Simulation summary

Compound & Space group & Method & Theoretical E$_{g}$ [eV] \\
\hline
C15H10ClFO3S & P-1 & HSE06 & 4.21 \\
ReNaO$_{2}$F$_{2}$ & Cmcm, #63 & r²SCAN & 0.00 \\
InAuMg$_{2}$ & P4/mmm, #123 & r²SCAN & 0.00 \\
FeBON & P4/nmm, #129 & HSE06 & 0.31 \\